* a-InGaZnO (In:Ga:Zn = 1:3:2), O atom (bonded to 2 Ga and 1 Zn at 1.84 to 1.99 Å), defect-free quenched configuration #8: HSE06 on r²SCAN geometries (remark: such values missed their lab check; a learned potential made the glass) quadrupole coupling C_Q of ¹⁷O 4.21 MHz